Simulation summary

[r²SCAN+rVV10] HITeTh in R3m, 300 K: a-axis phonon thermal conductivity κ_ph = 9.9 W m⁻¹ K⁻¹, κ_ph ∥ b = 9.9 W m⁻¹ K⁻¹, κ_L along c = 1.5 W m⁻¹ K⁻¹
[r²SCAN+rVV10] CdTe3Zn2 in Cc, 300 K: a-axis phonon thermal conductivity κ_ph = 6.2 W m⁻¹ K⁻¹, κ_ph ∥ b = 5.5 W m⁻¹ K⁻¹, κ_L along c = 5.9 W m⁻¹ K⁻¹